Crystal & Symmetry & System & Theory & Mean Fermi velocity v_F [×10⁵ m/s] \\
\hline
Mo2SbS2 & P21/m & r2SCAN structure, axes b < a < c & DFT-HSE06 & 4.89 \\